Calculated properties

A two-dimensional (2D) nanosheet of Ta2BSe2 (space group R-3m, no. 166) (2 layers) was studied in HISS, where its electronic density of states near the Fermi level (within about 0.2 eV) equals 0.234 states/eV per atom. The (100) surface of Ca2CuFeO3Se (space group P4/nmm) (7.6 Å film) was studied in PBEsol, where its electronic density of states near the Fermi level (within about 0.2 eV) equals 0.274 states/eV per atom, its spin polarization near EF equals -57.27 % and its largest atomic spin magnetic moment equals 3.473 Bohr magnetons. Within r2SCAN, YZnNiGe2(100) (space group I-4m2, no. 119) (4.0 Å film) (remark: doubtful) is found to have an electronic density of states near the Fermi level (within about 0.2 eV) of 0.326 states/eV per atom. Within PBEsol, FeAu4(001) (space group I4/mmm, no. 139) (9.9 Å film) is found to have an electronic density of states near the Fermi level (within about 0.2 eV) of 0.506 states/eV per atom, a spin polarization near EF of -39.84 % and a largest atomic spin magnetic moment of 2.960 Bohr magnetons. Within r2SCAN, LuAg4 (space group I4/m, no. 87) is found to have an electronic density of states near the Fermi level (within about 0.2 eV) of 0.307 states/eV per atom. MgSc4AgZn2(11-20) (space group R-3m, no. 166) (9.6 Å film) was studied in r2SCAN+SOC, where its electronic density of states near the Fermi level (within about 0.2 eV) equals 0.987 states/eV per atom. Mo5Pt4(110) (space group I4/mmm, no. 139) (17.7 Å film) was studied in optPBE-vdW, where its electronic density of states near the Fermi level (within about 0.2 eV) equals 0.922 states/eV per atom. Within r2SCAN, the (010) surface of Sc3Rh (space group Pnma) (4.2 Å film) is found to have an electronic density of states near the Fermi level (within about 0.2 eV) of 0.797 states/eV per atom. The (100) surface of Sc5Fe (space group C2/m) (15.3 Å film) was studied in PBEsol, where its electronic density of states near the Fermi level (within about 0.2 eV) equals 1.345 states/eV per atom. The (100) surface of In2Te (space group Cmcm) (6.5 Å film) was studied in PBEsol, where its electronic density of states near the Fermi level (within about 0.2 eV) equals 0.333 states/eV per atom. Within r2SCAN, CaLaYAg(110) (space group P4mm, no. 99) (5.1 Å film) is found to have an electronic density of states near the Fermi level (within about 0.2 eV) of 1.022 states/eV per atom. LaY2RhPd2Sn3(010) (space group Amm2, no. 38) (12.9 Å film) was studied in AM05, where its electronic density of states near the Fermi level (within about 0.2 eV) equals 0.526 states/eV per atom. Within PBEsol+SOC, FePt (space group C2/m, no. 12) is found to have an electronic density of states near the Fermi level (within about 0.2 eV) of 0.847 states/eV per atom, a largest atomic spin magnetic moment of 2.814 Bohr magnetons and a highest atom-resolved orbital moment mL in absolute value of 0.059 Bohr magnetons. Experiment gives FePt (CuAuI type, P4/mmm) an ordered moment of 2.8 μB (for Fe, 300 K, atomically ordered). Within r2SCAN, Mg3YZn3(0001) (space group P63/m, no. 176) (4.5 Å film) (remark: doubtful) is found to have an electronic density of states near the Fermi level (within about 0.2 eV) of 0.416 states/eV per atom. Within HSE06, a (110)-oriented slab of Y2ZnIn (about 10 Å thick, with Al for the outermost In) is found to have an electronic density of states near the Fermi level (within about 0.2 eV) of 0.776 states/eV per atom. Within PBEsol, BaLaSi2(100) (space group Cmcm, no. 63) (11.4 Å film) is found to have an electronic density of states near the Fermi level (within about 0.2 eV) of 0.745 states/eV per atom. Ca2YAg(110) (space group P4mm, no. 99) (12.9 Å film) was studied in HSE06 (remark: doubtful), where its electronic density of states near the Fermi level (within about 0.2 eV) equals 0.814 states/eV per atom. MoRuAl(110) (space group I4mm, no. 107) (10.4 Å film) was studied in BEEF-vdW, where its electronic density of states near the Fermi level (within about 0.2 eV) equals 0.616 states/eV per atom. Within r2SCAN, a (110)-oriented slab of ScZrPtPd (about 9 Å thick) is found to have an electronic density of states near the Fermi level (within about 0.2 eV) of 0.857 states/eV per atom. Within AM05, HfSbTe (space group Immm, no. 71) is found to have an electronic density of states near the Fermi level (within about 0.2 eV) of 0.169 states/eV per atom. LaRuFeP2(100) (space group I-4m2, no. 119) (7.8 Å film) was studied in r2SCAN, where its electronic density of states near the Fermi level (within about 0.2 eV) equals 0.647 states/eV per atom. Within r2SCAN+D3(BJ)-ATM, Sc5CuZn4(101) (space group P4/mmm, no. 123) (9.6 Å film) is found to have an electronic density of states near the Fermi level (within about 0.2 eV) of 0.862 states/eV per atom. ScAg3Zn2(10-10) (space group P63/mmc, no. 194) (11.6 Å film) was studied in r2SCAN+D3(BJ)-ATM, where its electronic density of states near the Fermi level (within about 0.2 eV) equals 0.461 states/eV per atom. The (10-11) surface of TaNi2P2 (space group P-3m1) (13.8 Å film) was studied in optB86b-vdW, where its electronic density of states near the Fermi level (within about 0.2 eV) equals 0.589 states/eV per atom.